Ti-Ir-Zn compound TiIrZn₂ in F4̄3m, No. 216 by PBEsol (remark: without LO-TO splitting) => highest phonon wavenumber at q = 0 (without LO–TO splitting) 257 1/cm
γ-TiCu in P4/nmm, -1.5% biaxial strain in the (110) plane by HSE06 (remark: without LO-TO splitting) => highest phonon wavenumber at q = 0 (without LO–TO splitting) 331 1/cm
Ti-Cu-Al compound TiCuAl₂ in P4/mmm, No. 123 by LDA (remark: without LO-TO splitting) => highest phonon wavenumber at q = 0 (without LO–TO splitting) 388 1/cm
Ca-Sc-Cu-Pb compound CaScCu₂Pb₂ in P3̄m1, No. 164, ε_biax = +1% in the (0001) plane by SevenNet-0 (machine-learned potential) (remark: without LO-TO splitting) => highest phonon wavenumber at q = 0 (without LO–TO splitting) 163 1/cm
calcium indium aluminum sulfide CaInAlS₄ in Cmcm, No. 63 by r²SCAN (remark: without LO-TO splitting) => highest phonon wavenumber at q = 0 (without LO–TO splitting) 467 1/cm
F4 Fr5 H1 in I4/m, No. 87 by r²SCAN (remark: without LO-TO splitting) => highest phonon wavenumber at q = 0 (without LO–TO splitting) 537 1/cm
B3 Ca5 F1 O9 in Cm, No. 8 by PBEsol (remark: without LO-TO splitting) => highest phonon wavenumber at q = 0 (without LO–TO splitting) 1325 1/cm
As2 Pb1 Te4 in R3̄m, No. 166 by LDA (remark: without LO-TO splitting) => highest phonon wavenumber at q = 0 (without LO–TO splitting) 189 1/cm
scheelite-type PbWO4 in I41/a, started as C2/c by PBEsol (remark: without LO-TO splitting) => highest phonon wavenumber at q = 0 (without LO–TO splitting) 899 1/cm [observed: highest zone-centre phonon 905 cm⁻¹ (scheelite, single crystal, Raman, Ag mode)]
O1 P2 Zr2 in C2/m, No. 12, ε_biax = -2% in the (100) plane by PET-MAD-S 1.6 (machine-learned potential) (remark: without LO-TO splitting) => highest phonon wavenumber at q = 0 (without LO–TO splitting) 587 1/cm
Br5 Cs2 I1 Ti1 in I4mm, No. 107, ε_biax = +0.5% in the (110) plane by r²SCAN (remark: without LO-TO splitting) => highest phonon wavenumber at q = 0 (without LO–TO splitting) 254 1/cm
Ta-Pt compound Ta₅Pt in Cmmm, No. 65 by EAM (force field) (remark: without LO-TO splitting) => highest phonon wavenumber at q = 0 (without LO–TO splitting) 162 1/cm